Task: estimate the LC-ωPBE-D3(BJ)/SMD//B3LYP-D4 result for water-induced Si–C bond scission in aqueous Si(NH2)3-CH2SiH3 (a molecular model of SiCN) (microsolvated by 3 additional waters, in pure water, associative channel) (remark: this method missed its lab check; the change with temperature is unreliable; probably overstates the barrier, as another protonated group would leave first).
Answer: per-bond log10 TST rate (rate in s⁻¹) in water alone at T = 80 °C -8.8 and per-bond log10 TST rate (rate in s⁻¹) in water alone at T = 160 °C -5.0